HgO (mercury monoxide) in C2/c was studied in r2SCAN+D4, where its net spin moment equals 0.0 Bohr magnetons per atom. Within r2SCAN+rVV10, Sr2Zn2SnN4 in R-3m is found to have a net spin moment of 0.0 Bohr magnetons per atom. Within hybrid DFT (HSE06), olivine NaMnPO4 in Pnma is found to have a net spin moment of 0.0 Bohr magnetons per atom. Na2PdCl4 (disodium tetrachloropalladate) in P4/mmm was studied in r2SCAN+rVV10, where its net spin moment equals 0.0 Bohr magnetons per atom. Within DFT (r2SCAN), GdMgAg2 in Fm-3m (remark: the magnetic order is undecided) is found to have a net spin moment of 1.9 Bohr magnetons per atom. Within r2SCAN+rVV10, Bi(N3)3 (bismuth(III) azide) in P-1 is found to have a net spin moment of 0.0 Bohr magnetons per atom. GaO(OH) (gallium oxide hydroxide) in Pca21 was studied in DFT (r2SCAN), where its net spin moment equals 0.0 Bohr magnetons per atom. BaRu2O6 in P-31m was studied in hybrid DFT (HSE06), where its net spin moment equals 0.0 Bohr magnetons per atom. Within DFT (r2SCAN), LiCdVO4 (lithium cadmium vanadate) in Cmcm is found to have a net spin moment of 0.0 Bohr magnetons per atom. Within r2SCAN+rVV10, K3ZnH5 in I4/mcm is found to have a net spin moment of 0.0 Bohr magnetons per atom. Within DFT (r2SCAN), CaRuCuGa in R3m is found to have a net spin moment of 0.0 Bohr magnetons per atom. NaSrVO4 in P3 was studied in r2SCAN+U, where its net spin moment equals 0.0 Bohr magnetons per atom.